compound; space group; system; method; remark; result
γ2-Mn5Al8; R3m; -; DFT (PBEsol); -; "DOS within ~0.4 eV of E_F 0.689 states/eV per atom; spin polarization P close to the Fermi level -9.83 %; largest atomic spin magnetic moment 0.862 μB"
Au1 Cu1 In1 Sn3; P3m1, No. 156; point defect V_Au^× (next to 1 Au, 1 In and 6 Sn), 36-atom cell; DFT-LDA; -; DOS within ~0.4 eV of E_F 0.420 states/eV per atom
Al2 Lu1 Ni1 (001) surface; Cmcm, No. 63; 6.8 Å film; r2SCAN meta-GGA; -; WF 4.01 eV
Mo3 Ta3 W2 (010) surface; Immm, No. 71; 11.2 Å film; r2SCAN+SOC; doubtful; DOS within ~0.2 eV of E_F 0.598 states/eV per atom
Ca1 O5 Sr4; I4/m, No. 87; point defect Na_Ca, 1 in 4; r2SCAN+D3(BJ)-ATM; -; substitution energy E_sub 4.69 eV
Cd1 Hg2 Te5 Zn2 (100) surface; C2, No. 5; 10.0 Å film; r2SCAN meta-GGA; -; surface energy 0.42 J m⁻²
Cr1 H6 K2 Na1; Fm-3m, No. 225; -; MACE-MPA-0+D3(BJ) (machine-learned potential); without LO-TO splitting; highest optical phonon frequency at Γ 1526 cm^-1
Hg5 S1 Se1 Te3; Cm, No. 8; point defect V_Hg^× (next to 4 Te), 30-atom cell, from the pure elements; vdW-DF-C09; doubtful: it includes the strain energy of another functional's geometry; energy of formation 1.27 eV
La1 Sc1 Zn4; F-43m, No. 216; point defect V_Zn^×, 24-atom cell; r2SCAN meta-GGA; -; "avg. 1NN radial relaxation around the defect (+ outward, − inward) 0.023 Å; largest displacement of a host atom 0.077 Å"
Al2 Ni1 Pd3 Zr2 (11-20) surface; P3m1, No. 156; 4.2 Å film; HISS; -; calculated E_g 0.00 eV
Ag1 Br4 H2 Rb1 (100) surface; I222, No. 23; 9.2 Å film; r2SCAN meta-GGA; -; ionisation energy 5.80 eV
VRu3Si2; P4/mmm; (110) surface, 8.2 Å film; DFT (PBEsol); doubtful; largest atomic spin magnetic moment 0.000 μB
Al3 In2 N7 Sc2; Cm, No. 8; -; TPSS; -; electron effective mass 0.82 m0
As1 Hf4 Ir1; P4/mcc, No. 124; point defect P_As, 1 in 4; optPBE-vdW; -; DOS within ~0.4 eV of E_F 0.839 states/eV per atom
Sb4Te4SeS3; P1; -; PET-OMAD-S+D3(BJ) (machine-learned potential); -; "Voigt–Reuss–Hill shear modulus 17.89 GPa; Young's modulus (Voigt–Reuss–Hill average) 47.06 GPa; frequency of the highest optical mode at Γ in the computed cell 303.9 cm^-1; Hill-averaged Poisson ratio 0.315; polycrystalline longitudinal elastic wave velocity v_l 3.231 km/s; transverse acoustic velocity v_T in polycrystalline form 1.679 km/s"
Mg14NiSn; P-6m2; neutral C interstitial, 32-atom cell; DFT (PBEsol); doubtful: the cells may differ in a second way, such as a distortion that only some of them made, so their differences needn't come from the stated change; DOS within ~0.4 eV of E_F 0.383 states/eV per atom
RhPdZnGa; P4mm; (110) surface, 12.9 Å film; r2SCAN meta-GGA; -; DOS within ~0.2 eV of E_F 0.284 states/eV per atom
WMoGeSi3; P4/mmm; neutral Si vacancy (next to 1 Ge, 4 Mo, 4 Si and 1 W), 48-atom cell, from the pure elements; DFT (PBEsol); -; energy of formation 2.84 eV
W4Ta3Mo9; Pm-3m; -; r2SCAN meta-GGA; -; "reflectivity at 589 nm 54.92 %; Im(ñ) at 589 nm 3.286; refractive index at a wavelength of 193 nm 1.037; Im(ñ) at 193 nm 3.443"
Co5Ni2Ga; Amm2; Pb substituting for Ga, 1 in 4; r2SCAN+rVV10; doubtful: it includes the strain energy of another functional's geometry; substitution energy E_sub 2.62 eV
Co1 Mn1 Ni6; C2/m, No. 12; point defect V_Ni^× (next to 1 Co, 3 Mn and 8 Ni), 32-atom cell; r2SCAN meta-GGA; -; "avg. 1NN radial relaxation around the defect (+ outward, − inward) -0.018 Å; largest displacement of a host atom 0.124 Å"
barium chromate (100) surface; Pnma, No. 62; 13.5 Å film; CHGNet 0.3.0 (machine-learned potential); -; surface energy 0.30 J m⁻²
Sr2Zr2Sb2OF2; I4/mmm; -; SevenNet-0 (machine-learned potential); -; bulk modulus K 75 GPa
Mg6 S2 Se1 Te3; P31m, No. 157; -; PET-MAD-S 1.6 (machine-learned potential); -; "Voigt–Reuss–Hill shear modulus 16.87 GPa; Young's modulus (Voigt–Reuss–Hill average) 44.80 GPa; frequency of the highest optical mode at Γ in the computed cell 338.1 cm^-1; mixing energy relative to Mg2SeTe and Mg2STe in the P3m1 structure -1.107 meV atom⁻¹; Hill-averaged Poisson ratio 0.328; polycrystalline longitudinal elastic wave velocity v_l 4.487 km/s"
ZrPd6Au2; C2/m; neutral Zr vacancy, 36-atom cell; BEEF-vdW; -; DOS within ~0.4 eV of E_F 0.728 states/eV per atom
C15 TiCr2; -; point defect Si_Ti, 1 in 8; HSE06 hybrid DFT; -; DOS within ~0.4 eV of E_F 0.412 states/eV per atom
La1 Mg4 Sr1; F-43m, No. 216; point defect O_i^×, 24-atom cell; r2SCAN meta-GGA; -; largest displacement of a host atom 0.151 Å
S3 Te1 Zr5; Cm, No. 8; -; r2SCAN meta-GGA; -; "calculated density 5.818 g/cm^3; average nearest-neighbor distance ⟨d_NN⟩ 2.672 Å; a 14.59 Å; unit-cell parameter b 3.630 Å; lattice parameter c 9.954 Å; interaxial angle β in the conventional cell 132.6 °"
chalcopyrite GaAlAs2; I-42d; (110) surface, 18.0 Å film; HSE06 hybrid DFT; -; calculated direct gap E_g,dir 2.042 eV
As2 Ga6 P3 Sb1; Cm, No. 8; point defect Ge_As (site 2 of 2), 1 in 6; DFT (PBEsol); -; calculated energy separation between the highest filled and lowest empty states 0.000 eV
Ir2 Ni1 O6; P4_2/mnm, No. 136; -; HSE06 hybrid DFT; -; "DOS within ~0.4 eV of E_F 0.271 states/eV per atom; spin polarization P close to the Fermi level 45.62 %; largest atomic spin magnetic moment 1.647 μB"
Ag3 Pd4 Te1; I4/mmm, No. 139; point defect Ag_Pd^×, 32-atom cell, from the pure elements; HSE06 hybrid DFT; doubtful: it includes the strain energy of another functional's geometry; energy of formation 0.52 eV